DFT results

gas-phase dissociative electron attachment e⁻ + SrCp → Sr + Cp⁻ / B2GP-PLYP-D3(BJ)//ωB97X-D3(BJ) (remark: not checked against measurements) / thermochemical threshold at 0 K: 1.22 eV
gas-phase DEA channel NH2F + e⁻ → NHF⁻ (as loosely bound fragments) + H / CCSD(T)//ωB97X-D3(BJ) (remark: not checked against measurements) / thermochemical threshold at 0 K: 2.52 eV
dissociative ionization of gaseous CHF2OCH3 by electron impact to give CHF2O + CH3⁺ + 2 e⁻, parent molecule: difluoromethyl methyl ether / r2SCAN-D4//ωB97X-D3(BJ) / thermochemical threshold at 0 K: 13.69 eV
gas-phase dissociative ionization e⁻ + SnMe2(vinyl) → SnMe2⁺ + C2H3 + 2 e⁻ / CCSD(T)//ωB97X-D3(BJ) (remark: not checked against measurements) / thermochemical threshold at 0 K: 9.78 eV
dissociative electron attachment to gas-phase BH2(NH2) forming NH2⁻ and BH2 / B2GP-PLYP-D3(BJ)//ωB97X-D3(BJ) (remark: not checked against measurements) / thermochemical threshold at 0 K: 5.32 eV
O-atom loss on electron ionization of gaseous SbOBr2 (products: SbBr2⁺ + O + 2 e⁻) / r2SCAN-D4//ωB97X-D3(BJ) (remark: not checked against measurements) / thermochemical threshold at 0 K: 11.21 eV
dissociative ionization of gaseous AlCl by electron impact to give Al + Cl⁺ + 2 e⁻ / CCSD(T)//ωB97X-D3(BJ) (remark: not checked against measurements) / thermochemical threshold at 0 K: 18.07 eV
gas-phase ion-pair dissociation e⁻ + HfHF → HfF⁺ + H⁻ + e⁻ / PBE0-D3(BJ)//ωB97X-D3(BJ) (remark: not checked against measurements) / thermochemical threshold at 0 K: 9.19 eV